PBE gives bismuth iron sulfide (Bi$_{3}$Fe$_{3}$S$_{8}$) in No. 166 an electronic density of states near the Fermi level (within about 0.4 eV) of 0.702 states/eV per atom, a spin polarization near E$_{F}$ of -56.79 % and a largest on-site spin moment of 3.536 μ_B. PBE gives Zr5AgSb3 in P63/mcm (+0.8% uniaxial strain along [11-20]) an electronic density of states near the Fermi level (within about 0.4 eV) of 0.662 states/eV per atom, an energy relative to the unstrained structure of 0.709 meV per atom and an axial stress under uniaxial loading (tensile positive) of 1.345 GPa. LDA gives SiSe$_{2}$ in No. 205 an electronic density of states near the Fermi level (within about 0.4 eV) of 0.398 states/eV per atom and a total energy with respect to the Ibam structure of 291.6 meV per atom. PBE predicts that gold gallium telluride (AuGaTe$_{2}$) in No. 129 has an electronic density of states near the Fermi level (within about 0.4 eV) of 0.426 states/eV per atom.